crystal & method & ideal work of separation (W$_{sep}$) [J m⁻²] & interface dipole potential [eV] \\
\hline
PdSe(001) on top of Cu$_2$ZnGeSe$_4$(001) & r2SCAN+rVV10 & 0.73 & 0.64 \\